Within r2SCAN, of the electrons alone, at long wavelengths, wurtzite ZnTe (P63mc, #186) is found to have a linear birefringence of 0.029 and an optical refractive index of 2.764. In experiments on ZnTe (zincblende, F-43m), the refractive index is 2.8 (at 1030 nm).
Within r2SCAN, of the electrons alone, at long wavelengths, BaNd2O4 (Pnma) is found to have a linear birefringence of 0.045 and an optical refractive index of 2.051.
Bi2NiMnO6 (C2/c, #15) was studied in PBEsol+U, on the structure from r2SCAN+U, of the electrons alone, at long wavelengths, where its linear birefringence equals 0.113 and its optical refractive index equals 2.941.
Within HSE06, on the structure from r2SCAN, of the electrons alone, at long wavelengths, Sr3Fe2O5 (Immm, #71) is found to have a linear birefringence of 0.238 and an optical refractive index of 2.104.
Within r2SCANh, of the electrons alone, at long wavelengths, orthorhombic CaHfO3 (Pnma, #62) is found to have a linear birefringence of 0.014 and an optical refractive index of 1.978.
Within r2SCAN, of the electrons alone, at long wavelengths, ordered Mg0.6Hg0.4Se (I-4m2, #119) is found to have a linear birefringence of 0.171 and an optical refractive index of 2.512.
CdGaSbTe (R3m, #160) was studied in HSE06, of the electrons alone, at long wavelengths, where its linear birefringence equals 0.176 and its optical refractive index equals 3.326.
Mn2V3O8 (C2/m) was studied in HSE06, on the structure from r2SCAN+U, of the electrons alone, at long wavelengths, where its linear birefringence equals 0.415 and its optical refractive index equals 2.284.
GdTiTaO6 (P312, #149) was studied in HSE06, on the structure from r2SCAN+U, of the electrons alone, at long wavelengths, where its linear birefringence equals 0.221 and its optical refractive index equals 2.081.
Ba3ZnO4 (Pnma) was studied in r2SCANh, of the electrons alone, at long wavelengths, where its linear birefringence equals 0.011 and its optical refractive index equals 2.011.
Magnéli phase V5O9 was studied in PBEsol+U, of the electrons alone, at long wavelengths, where its linear birefringence equals 0.801 and its optical refractive index equals 4.037.
NaGaGe2O6 clinopyroxene was studied in r2SCANh, of the electrons alone, at long wavelengths, where its linear birefringence equals 0.017 and its optical refractive index equals 1.777.
MgHgSe2 (I-42d) was studied in r2SCAN, of the electrons alone, at long wavelengths, where its linear birefringence equals 0.018 and its optical refractive index equals 2.547.
Ga4SnSb2Se (I-42m, #121) was studied in r2SCAN, of the electrons alone, at long wavelengths, where its linear birefringence equals 0.112 and its optical refractive index equals 3.930.
KZrSnF7 (Pmna, #53) was studied in PBE0, of the electrons alone, at long wavelengths, where its linear birefringence equals 0.019 and its optical refractive index equals 1.572.
Within r2SCANh, of the electrons alone, at long wavelengths, AgAlTe2 (I-42d) is found to have a linear birefringence of 0.032 and an optical refractive index of 2.664.
CaO was studied in r2SCAN0, of the electrons alone, at long wavelengths, where its linear birefringence equals 0.000 and its optical refractive index equals 1.791. Measurements on CaO (Fm-3m) find a refractive index of 1.83 (cubic, at 589 nm, light microscopy).
Within r2SCAN0, of the electrons alone, at long wavelengths, pyrite-type MgTe2 (Pa-3) is found to have a linear birefringence of 0.000 and an optical refractive index of 2.719.
Within HSEsol, of the electrons alone, at long wavelengths, MgP2 (Pna21) is found to have a linear birefringence of 0.272 and an optical refractive index of 2.560.
ZnSb2O6 (P42/mnm) was studied in HSE06, of the electrons alone, at long wavelengths, where its linear birefringence equals 0.087 and its optical refractive index equals 1.982.
Ca4AsCl5 (Cmmm) was studied in r2SCANh, of the electrons alone, at long wavelengths, where its linear birefringence equals 0.039 and its optical refractive index equals 1.839.
Within r2SCAN, of the electrons alone, at long wavelengths, Al3BN4 (Cm) is found to have a linear birefringence of 0.034 and an optical refractive index of 2.113.
Zn2TaN3 (Cmc21, #36) was studied in HSE06, of the electrons alone, at long wavelengths, where its linear birefringence equals 0.057 and its optical refractive index equals 2.416.
Within HSE06, on the structure from r2SCAN+U, of the electrons alone, at long wavelengths, Fe2P3O10 (P21/m, #11) is found to have a linear birefringence of 1.135 and an optical refractive index of 2.155.